First-principles data

Ca3Fe2O7 [Cmc21, #36] by r2SCAN+U => V_zz(Fe) -2.00 ×10²¹ V/m², quadrupole asymmetry parameter for iron 0.13
SrTh(CN2)3 [R3, #146] by DFT (r2SCAN) => V_zz(Sr) -0.67 ×10²¹ V/m², quadrupole asymmetry parameter for strontium 0.00, modulus of the strontium nuclear quadrupole coupling e²Qq/h 4.91 MHz, highest Sr NQR frequency 0.819 MHz, V_zz(Th) -29.9 ×10²¹ V/m², quadrupole asymmetry parameter for thorium 0.00